Ca6Bi2AsP (space group P21/c) by r²SCAN+rVV10 → nearest neighbours (Ca–P) 2.79 Å, nearest neighbours (Ca–As) 2.84 Å, nearest neighbours (Ca–Bi) 3.20 Å
LaPd4In2Al (space group R-3m, No. 166) by r2SCAN → volume 19.4 Å³ per atom
LaPd5Ge2 (space group Immm, No. 71) by r2SCAN → absorption of a small sphere in water (400 to 700 nm) 19 μm²/μm³, absorption of a small sphere in water (700 to 1350 nm) 5.1 μm²/μm³
Hf3Ni4Bi2Sb2 (space group I-42m, No. 121) by r2SCAN → mean Bader basin volume (Hf) 14.9 Å³, mean Bader basin volume (Ni) 16.6 Å³, mean Bader basin volume (Bi) 27.9 Å³, mean Bader basin volume (Sb) 28.9 Å³
BaSr2Ga2Al3 (space group P63/mmc, No. 194) by r2SCAN → calculated band gap 0.00 eV
Cr8O21 (space group P-1) by r²SCAN+U → mean Bader charge (Cr) 2.16 e, mean Bader charge (O) -0.82 e
InTiS2 (space group P3m1, No. 156) by r²SCAN+rVV10 → field gradient Vzz (In) 9.56 ×10²¹ V/m², field gradient's asymmetry (In) 0.00, quadrupole coupling size (In) 178 MHz, highest NQR line (In) 29.7 MHz, field gradient Vzz (Ti) -2.10 ×10²¹ V/m², field gradient's asymmetry (Ti) 0.00
WNi4Pt4 (space group I4/mmm, No. 139) by r2SCAN → sizes of spin moments (with spin-orbit coupling, Ni) 0.50 μB, net spin moment (with spin-orbit coupling) 1.97 μB per formula unit
Sb(SeO3)2 (space group R3, No. 146) by r²SCAN+rVV10 → mean Bader charge (Sb) 2.61 e, mean Bader charge (Se) 2.06 e, mean Bader charge (O) -1.12 e
RhIrZnGe (space group F-43m, No. 216) by r2SCAN → colour CIELAB (L*) 76, colour CIELAB (a*) -2, colour CIELAB (b*) 0.00, colour CIELAB (C*) 2
Mg2ZnGa3 (space group Fmmm, No. 69) by r2SCAN → mean Bader basin volume (Mg) 6.7 Å³, mean Bader basin volume (Zn) 21.1 Å³, mean Bader basin volume (Ga) 24.3 Å³
Sc2NiRh5B2 (space group P4/mbm) by r2SCAN → plasma frequency 3.19 eV, rms Fermi velocity 3.33 ×10⁵ m/s, resistivity times mean free path 18.2 ×10⁻¹⁶ Ω m², lowest plasma frequency 2.35 eV, highest plasma frequency 4.40 eV, resistivity times mean free path along best axis 10.1 ×10⁻¹⁶ Ω m²
C10H17NO3 (space group P21, No. 4) by HSE06 → calculated band gap 6.36 eV
Cs2Gd2Bi2S (space group I4/mmm, No. 139) by r²SCAN+rVV10 → field gradient Vzz (Cs) -3.76 ×10²¹ V/m², field gradient's asymmetry (Cs) 0.00, quadrupole coupling size (Cs) 0.312 MHz, highest NQR line (Cs) 0.067 MHz, field gradient Vzz (Gd) -16.2 ×10²¹ V/m², field gradient's asymmetry (Gd) 0.99
C15H14O5S (space group P-1, No. 2) by r²SCAN+rVV10 → formation energy -0.25 eV per atom
TiRh5Zn4 (space group P4/mmm, No. 123) by r2SCAN → interband ε2 (3 eV) 17, interband ε2 (5 eV) 7.8